Computed values

formula  case  theory  remark  Bader charge on Mo in the ground state [e]  Bader charge on Mo in the core-hole state, including the charge of the hole [e]
half-monolayer (2×1) phase of O in triply coordinated sites on Mo(110)  surface Mo atom (bonded to O and 10 Mo, and to O of the adsorbate; 1.1 Å below the adsorbate-free surface's top heavy atom) beside intact adsorbed SiMe3(OMe), 0.89 nm⁻² coverage  r²SCAN on r²SCAN+rVV10 geometries  at best metastable, as a reacted form is lower  0.52  0.09